First-principles data

Task: estimate the r2SCAN result for an O atom (bonded to 1 In, 2 Ga and 1 Zn; 3.33 Å from the defect) at an O vacancy holding one H (charge -1; as H on metal; the missing O was bonded to 3 In and 1 Ga; nearest metals In at 1.6 Å, In at 1.8 Å, In at 2.2 Å, Zn at 3.5 Å and Ga at 3.6 Å) in amorphous InGaZnO4 (remark: not checked against measurements; a learned potential made the glass; metals trap two of the electrons, and in HSE06 such forms are almost never as stable as charge +1; without the cell's charged background, about 0.2 eV higher per unit of positive charge; with the core hole its sign may differ).
Answer: initial-state contribution to the O 1s binding energy shift from the average over O atoms in the defect-free film 0.36 eV and initial-state O 1s core-level binding energy shift relative to the same atom in the defect-free structure 0.03 eV